DFT results

Sr2Ir3PtAs4 (P-4m2) by r2SCAN => DOS(E_F) 0.44 per eV per atom
C₃H₇O₈Yb (#2) by r2SCAN+rVV10 => pressure derivative of the band gap 7.5 meV/GPa, theoretical ∂E_g/∂(ln V) -0.15 eV, theoretical logarithmic volume derivative of the minimum direct bandgap -0.19 eV, log-log slope of magnetic moment versus volume 0.01, bulk modulus 20.5 GPa
Ca₅PoSe₄ (#87) by r2SCAN+rVV10 => minimum calcium–selenium bond distance d_min 2.90 Å, minimum calcium–polonium bond distance d_min 3.03 Å
Co₅Ni₄Ir (#1) by r2SCAN => D(E_F) with spin-orbit interaction 0.75 per eV per atom, spin-orbit-corrected cohesive energy E_coh 4.78 eV per atom
Cu2O3 (Cmmm) by r2SCAN => (ρλ)_max (worst transport axis) 111 ×10⁻¹⁶ Ω m², transport spin polarisation 27 %
Cs2PdAs (Cmcm) by r2SCAN+rVV10 => minimum palladium–arsenic bond distance d_min 2.44 Å, minimum cesium–arsenic bond distance d_min 3.65 Å
C₁₆H₁₀Fe₄O₁₂S₄ (#2) by r2SCAN+rVV10 => net magnetization 0.0 Bohr magnetons per atom
yttrium tetraboride (YB₄) (#127) by r2SCAN => unscreened free-carrier plasma energy ħω_p 3.37 eV, smallest principal value of unscreened ħω_p 2.88 eV, lowest-energy plasmon 2.28 eV, width Δ(ħω) of the transparency band above the plasmon 0.00 eV, solar energy absorption of an opaque layer 50 %, visible transmittance T_vis at a film thickness of 10 nm 51 %
Ir11Zn6B6 (Pmmm) by r2SCAN => L* (CIELAB colour) 75, a* 0.00, CIELAB b* 6, C* value in CIELAB color space 6
Y₂Mg₂Cu (#72) by r2SCAN => interband ε_2 at 0.5 eV 86, interband ε_2 at 0.75 eV 56, interband ε_2 at 1 eV 42, interband ε_2 at 1.25 eV 38, interband ε_2 at 1.5 eV 29, interband ε_2 at 2 eV 18
BaHgPa₂O₇ (#119) by r2SCAN => per-atom electron population of the occupied Pa(5f) states 1.5, Pa 5f-band center vs. VBM (occupied states) -1.81 eV, per-atom electron population of the occupied O(2p) states 4.8, O 2p-band center vs. VBM (occupied states) -1.98 eV
Mg2RhIr5B2 (P4/mbm) by r2SCAN => Rh-site μ_spin magnitude (incl. SOC) 0.54 μ_B
CuNpO4 (P21/c) by r2SCAN => 44 component of the elastic stiffness tensor in Voigt notation 61.8 GPa, 55 component of the elastic stiffness tensor in Voigt notation 33.9 GPa, 66 component of the elastic stiffness tensor in Voigt notation 110 GPa, 15 component of the elastic stiffness tensor in Voigt notation 18.3 GPa, 25 component of the elastic stiffness tensor in Voigt notation -18.8 GPa, 35 component of the elastic stiffness tensor in Voigt notation 1.5 GPa
Ca₃Cu₂O₄Br₂ (#139) by r2SCAN+rVV10 => bulk modulus K 58 GPa
CePd₂Ge₂ (#139) by r2SCAN => average atomic basin volume of cerium from Bader analysis 20.9 Å^3, average atomic basin volume of palladium from Bader analysis 19.2 Å^3, average atomic basin volume of germanium from Bader analysis 18.0 Å^3
CaLa₂TiO₆ (#148) by r2SCAN shifted to the HSE06 gap => refractive index n (λ → ∞) 2.09, electronic part of the relative permittivity (ε_el) 4.35, index of refraction at 589 nm 2.13, optical birefringence (λ → ∞) 0.055, birefringence (λ = 589 nm) 0.057, ν_d 32